DFT results

formula & space group & functional & avg. distance from Au to its 2 NNs [Å] & avg. distance from Ag to its 2 NNs [Å] \\
\hline
AgAuInAlS$_2$Se$_2$ & C2 & hybrid DFT (HSE06) & 2.391 & 2.582 \\